Computed values

We ran r2SCAN+rVV10 on a surface Mg atom (bonded to 5 O; 2.2 Å below the adsorbate-free surface's top heavy atom) beside intact adsorbed Mo(CO)6 on bare MgO (100) substrate (at a coverage of 0.71/nm²) (remark: a bond of the surface opens) and found that its shortest Mg-O bond distance is 2.04 angstrom and its maximum Mg–O bond length is 2.07 angstrom.